First-principles data

rev-vdW-DF2 run on Si(100)-(2×1), with one OH and one H on each dimer, and every OH on the same side of the row, band of the torsion of OH bonded to Si (one mode per cell) at the reacting site after the step O-H* + Hf(NEtMe)4 → O-Hf(NEtMe)3* + HNEtMe, 1.2 nm² cell (remark: not checked against measurements; the product may have lower forms) finished: integrated IR absorption intensity per cell, polarised along the surface normal = 0.3 km/mol